Simulation summary

According to GGA-PBE, cubic NiPS in P2_13, #198 has a magnetic moment of 0.0 μ_B/atom. According to r²SCAN, tetragonal Rb2MnCl4 in I4/mmm, #139 has a magnetic moment of 0.0 μ_B/atom. At the r²SCAN level, orthorhombic Li2La2Ge3 in Cmcm, #63 shows a magnetic moment of 0.0 μ_B/atom. According to r²SCAN, orthorhombic Sc2TlGa5 in Cmmm, #65 has a magnetic moment of 0.0 μ_B/atom.